Computed values

r2SCAN+rVV10 predicts that Al(OH)2F (space group P2_1/c) has a heat of formation of -2.38 eV/atom. r²SCAN predicts that Cr2H5 (space group C2/c) has a volume per atom of 7.7 A^3/atom.